First-principles data

ScMnCo4Al2 (space group I41/amd), (211) surface
functional: r2SCAN
surface formation energy: 2.32 J/m2